Calculated properties

Q: What does a mean-field microkinetic model on rev-vdW-DF2 (worse than guessing on published processes) give for thermal ALD Rh on Rh(111), pulse sequence [RhCl(CO)2]2 → Zn(C2H5)2 (doses: 10 Pa for 2 s then 100 Pa for 10 s, with 5 s purges) (remark: this model missed its lab check; the model has no sink for the precursor's carbon, so any that stays limits growth; saturation is unsure, as dense layers rebuild the surface; by-products leave only because the model's crowding weakens their binding; unlimited, CVD-like growth from an endless supply of gas, with solid C favoured)?
A: The net Rh loading per cycle at T = 400 °C is 130 atoms/nm².